[r2SCAN] PtCu3 (space group Pm-3m): vibrational free energy (50 K) = 29 meV/atom, vibrational free energy (100 K) = 25 meV/atom, vibrational free energy (200 K) = 5 meV/atom, vibrational free energy (298 K) = -25 meV/atom, vibrational free energy (600 K) = -162 meV/atom, vibrational free energy (1000 K) = -404 meV/atom
[r2SCAN+rVV10] Pt(NO3)2 (space group P2_1/c): vibrational free energy (50 K) = 106 meV/atom, vibrational free energy (100 K) = 105 meV/atom, vibrational free energy (200 K) = 96 meV/atom, vibrational free energy (298 K) = 81 meV/atom, vibrational free energy (600 K) = 7 meV/atom, vibrational free energy (1000 K) = -140 meV/atom
[r2SCAN] BaSrMgTeO6 (space group F-43m): vibrational free energy (50 K) = 61 meV/atom, vibrational free energy (100 K) = 59 meV/atom, vibrational free energy (200 K) = 48 meV/atom, vibrational free energy (298 K) = 29 meV/atom, vibrational free energy (600 K) = -65 meV/atom, vibrational free energy (1000 K) = -247 meV/atom
[r2SCAN] Zr4O5N2 (space group I4cm): vibrational free energy (50 K) = 70 meV/atom, vibrational free energy (100 K) = 69 meV/atom, vibrational free energy (200 K) = 62 meV/atom, vibrational free energy (298 K) = 48 meV/atom, vibrational free energy (600 K) = -31 meV/atom, vibrational free energy (1000 K) = -190 meV/atom
[r2SCAN] LiIO4 (space group P2_1/c): vibrational free energy (50 K) = 68 meV/atom, vibrational free energy (100 K) = 65 meV/atom, vibrational free energy (200 K) = 52 meV/atom, vibrational free energy (298 K) = 32 meV/atom, vibrational free energy (600 K) = -65 meV/atom, vibrational free energy (1000 K) = -249 meV/atom
[r2SCAN] La3NiAlS7 (space group P6_3): vibrational free energy (50 K) = 37 meV/atom, vibrational free energy (100 K) = 33 meV/atom, vibrational free energy (200 K) = 16 meV/atom, vibrational free energy (298 K) = -11 meV/atom, vibrational free energy (600 K) = -136 meV/atom, vibrational free energy (1000 K) = -360 meV/atom
[r2SCAN+rVV10] K2AuBi (space group Cmcm): vibrational free energy (50 K) = 13 meV/atom, vibrational free energy (100 K) = 2 meV/atom, vibrational free energy (200 K) = -34 meV/atom, vibrational free energy (298 K) = -83 meV/atom, vibrational free energy (600 K) = -276 meV/atom, vibrational free energy (1000 K) = -593 meV/atom
[r2SCAN] NaY(CO3)F2 (space group Pnma): vibrational free energy (50 K) = 80 meV/atom, vibrational free energy (100 K) = 78 meV/atom, vibrational free energy (200 K) = 67 meV/atom, vibrational free energy (298 K) = 49 meV/atom, vibrational free energy (600 K) = -41 meV/atom, vibrational free energy (1000 K) = -214 meV/atom
[r2SCAN+U] ordered Mg0.75Zn0.25V2O4 (space group C2): vibrational free energy (50 K) = 73 meV/atom, vibrational free energy (100 K) = 72 meV/atom, vibrational free energy (200 K) = 67 meV/atom, vibrational free energy (298 K) = 54 meV/atom, vibrational free energy (600 K) = -18 meV/atom, vibrational free energy (1000 K) = -170 meV/atom
[r2SCAN] ZnPdScO4 (space group C2/c): vibrational free energy (50 K) = 63 meV/atom, vibrational free energy (100 K) = 62 meV/atom, vibrational free energy (200 K) = 53 meV/atom, vibrational free energy (298 K) = 37 meV/atom, vibrational free energy (600 K) = -48 meV/atom, vibrational free energy (1000 K) = -218 meV/atom
[r2SCAN] HgBeSe2 (space group I-42d): vibrational free energy (50 K) = 36 meV/atom, vibrational free energy (100 K) = 31 meV/atom, vibrational free energy (200 K) = 9 meV/atom, vibrational free energy (298 K) = -23 meV/atom, vibrational free energy (600 K) = -162 meV/atom, vibrational free energy (1000 K) = -405 meV/atom
[r2SCAN+U] Mg5CoO6 (space group C2/m): vibrational free energy (50 K) = 71 meV/atom, vibrational free energy (100 K) = 71 meV/atom, vibrational free energy (200 K) = 66 meV/atom, vibrational free energy (298 K) = 54 meV/atom, vibrational free energy (600 K) = -16 meV/atom, vibrational free energy (1000 K) = -165 meV/atom
[r2SCAN] CdBeSe2 (space group Pmc2_1): vibrational free energy (50 K) = 38 meV/atom, vibrational free energy (100 K) = 34 meV/atom, vibrational free energy (200 K) = 15 meV/atom, vibrational free energy (298 K) = -14 meV/atom, vibrational free energy (600 K) = -144 meV/atom, vibrational free energy (1000 K) = -374 meV/atom
[r2SCAN] OsSb2 (space group Pnnm): vibrational free energy (50 K) = 28 meV/atom, vibrational free energy (100 K) = 25 meV/atom, vibrational free energy (200 K) = 6 meV/atom, vibrational free energy (298 K) = -25 meV/atom, vibrational free energy (600 K) = -161 meV/atom, vibrational free energy (1000 K) = -402 meV/atom
[r2SCAN] Li4RuTcO6 (space group C2): vibrational free energy (50 K) = 70 meV/atom, vibrational free energy (100 K) = 70 meV/atom, vibrational free energy (200 K) = 64 meV/atom, vibrational free energy (298 K) = 51 meV/atom, vibrational free energy (600 K) = -24 meV/atom, vibrational free energy (1000 K) = -179 meV/atom
[r2SCAN+rVV10] Ga2Te5 (space group C2/m): vibrational free energy (50 K) = 20 meV/atom, vibrational free energy (100 K) = 12 meV/atom, vibrational free energy (200 K) = -17 meV/atom, vibrational free energy (298 K) = -57 meV/atom, vibrational free energy (600 K) = -226 meV/atom, vibrational free energy (1000 K) = -509 meV/atom